First-principles data

formula & functional & remark & result \\
\hline
monolayer TiS3 on NbC(100) & r2SCAN+rVV10 & the sheet didn't stay whole & unrelaxed work of separation W$_{sep}$ 0.861 J m-2; monolayer–substrate separation 2.948 Å; work function Φ of the contact 3.713 eV; vacuum level with the sheet relative to that without it 1.164 eV \\
As (0001)–1L GaSe interface & r2SCAN+rVV10 & - & unrelaxed work of separation W$_{sep}$ 0.276 J m-2; monolayer–substrate separation 3.164 Å; work function Φ of the contact 4.405 eV; vacuum level with the sheet relative to that without it -0.180 eV \\
Ta$_{2}$Se–1L TiS$_{3}$ interface & r2SCAN+rVV10 & - & unrelaxed work of separation W$_{sep}$ 0.460 J m-2; monolayer–substrate separation 3.052 Å; work function Φ of the contact 3.739 eV; vacuum level with the sheet relative to that without it 1.241 eV \\
ZrTe$_{2}$–1L SnS$_{2}$ interface & r2SCAN+rVV10 & - & unrelaxed work of separation W$_{sep}$ 0.220 J m-2; monolayer–substrate separation 3.518 Å; work function Φ of the contact 5.032 eV; vacuum level with the sheet relative to that without it 0.190 eV \\
Au (110)–1L α-In$_{2}$Se$_{3}$ (tetrahedral In down) interface & r2SCAN+rVV10 & - & unrelaxed work of separation W$_{sep}$ 0.634 J m-2; monolayer–substrate separation 2.492 Å; work function Φ of the contact 4.996 eV; vacuum level with the sheet relative to that without it 0.660 eV \\
PtTe–1L MoSSe (S side down) interface & r2SCAN+rVV10 & - & unrelaxed work of separation W$_{sep}$ 0.343 J m-2; monolayer–substrate separation 3.334 Å; work function Φ of the contact 4.775 eV; vacuum level with the sheet relative to that without it -0.504 eV \\
1T-TaS$_{2}$–1L ZrS$_{3}$ interface & r2SCAN+rVV10 & - & unrelaxed work of separation W$_{sep}$ 0.276 J m-2; monolayer–substrate separation 3.285 Å; work function Φ of the contact 5.198 eV \\
Co (10-10)–1L MoSi$_{2}$N$_{4}$ interface & r2SCAN+rVV10 & - & unrelaxed work of separation W$_{sep}$ 0.588 J m-2; monolayer–substrate separation 2.458 Å; work function Φ of the contact 4.878 eV; vacuum level with the sheet relative to that without it -1.338 eV \\
ZrC (100)–1L MoSi$_{2}$N$_{4}$ interface & r2SCAN+rVV10 & - & unrelaxed work of separation W$_{sep}$ 0.400 J m-2; monolayer–substrate separation 3.334 Å; work function Φ of the contact 3.999 eV; vacuum level with the sheet relative to that without it -0.351 eV \\
monolayer HfSe2 on CoSi2(111) & r2SCAN+rVV10 & - & unrelaxed work of separation W$_{sep}$ 0.526 J m-2; monolayer–substrate separation 2.657 Å; work function Φ of the contact 5.179 eV; vacuum level with the sheet relative to that without it -0.320 eV \\
Ag (100)–1L PbI$_{2}$ interface & r2SCAN+rVV10 & - & unrelaxed work of separation W$_{sep}$ 0.399 J m-2; monolayer–substrate separation 2.957 Å; work function Φ of the contact 4.310 eV; vacuum level with the sheet relative to that without it -0.456 eV \\
Au (110)–1L MoSi$_{2}$N$_{4}$ interface & r2SCAN+rVV10 & - & unrelaxed work of separation W$_{sep}$ 0.472 J m-2; monolayer–substrate separation 2.92 Å; work function Φ of the contact 5.037 eV; vacuum level with the sheet relative to that without it -0.845 eV \\
PdBi$_{2}$–1L arsenene interface & r2SCAN+rVV10 & - & unrelaxed work of separation W$_{sep}$ 0.310 J m-2; monolayer–substrate separation 3.442 Å; work function Φ of the contact 3.834 eV; vacuum level with the sheet relative to that without it 0.283 eV \\
Ag (111)–1L Sb$_{2}$Te$_{3}$ interface & r2SCAN+rVV10 & - & unrelaxed work of separation W$_{sep}$ 0.833 J m-2; monolayer–substrate separation 2.638 Å; work function Φ of the contact 4.601 eV; vacuum level with the sheet relative to that without it -0.355 eV \\
Sn (100)–1L PtTe$_{2}$ interface & r2SCAN+rVV10 & - & unrelaxed work of separation W$_{sep}$ 0.554 J m-2; monolayer–substrate separation 3.044 Å; work function Φ of the contact 4.192 eV; vacuum level with the sheet relative to that without it 0.333 eV \\
monolayer MoTe2 on TiN(100) & r2SCAN+rVV10 & - & unrelaxed work of separation W$_{sep}$ 0.812 J m-2; monolayer–substrate separation 3.04 Å; work function Φ of the contact 2.856 eV; vacuum level with the sheet relative to that without it 1.017 eV \\
PdTe$_{2}$–1L SnSe interface & r2SCAN+rVV10 & - & unrelaxed work of separation W$_{sep}$ 0.417 J m-2; monolayer–substrate separation 3.144 Å; work function Φ of the contact 4.808 eV; vacuum level with the sheet relative to that without it -0.354 eV \\
monolayer InSe on Re(10-10) & r2SCAN+rVV10 & the sheet didn't stay whole & unrelaxed work of separation W$_{sep}$ 3.772 J m-2; monolayer–substrate separation 1.906 Å; work function Φ of the contact 4.812 eV; vacuum level with the sheet relative to that without it 0.335 eV \\
Ti (10-10)–1L GaSe interface & r2SCAN+rVV10 & the sheet didn't stay whole & unrelaxed work of separation W$_{sep}$ 5.758 J m-2; monolayer–substrate separation 1.231 Å; work function Φ of the contact 3.897 eV; vacuum level with the sheet relative to that without it 1.354 eV \\
monolayer GaSe on ZrC(100) & r2SCAN+rVV10 & - & unrelaxed work of separation W$_{sep}$ 0.515 J m-2; monolayer–substrate separation 3.061 Å; work function Φ of the contact 3.991 eV; vacuum level with the sheet relative to that without it -0.149 eV \\
ZrSiS–1L PtSe$_{2}$ interface & r2SCAN+rVV10 & - & unrelaxed work of separation W$_{sep}$ 0.311 J m-2; monolayer–substrate separation 3.138 Å; work function Φ of the contact 4.877 eV; vacuum level with the sheet relative to that without it 0.097 eV \\
Sn (101)–1L h-BN interface & r2SCAN+rVV10 & - & unrelaxed work of separation W$_{sep}$ 0.277 J m-2; monolayer–substrate separation 3.55 Å; work function Φ of the contact 4.130 eV; vacuum level with the sheet relative to that without it -0.370 eV \\
Ti$_{2}$CCl$_{2}$–1L GaTe interface & r2SCAN+rVV10 & - & unrelaxed work of separation W$_{sep}$ 0.227 J m-2; monolayer–substrate separation 3.64 Å; work function Φ of the contact 4.369 eV; vacuum level with the sheet relative to that without it 0.048 eV \\
monolayer GeSe on Cu3Au(111) & r2SCAN+rVV10 & - & unrelaxed work of separation W$_{sep}$ 1.073 J m-2; monolayer–substrate separation 2.558 Å; work function Φ of the contact 5.066 eV; vacuum level with the sheet relative to that without it -0.539 eV \\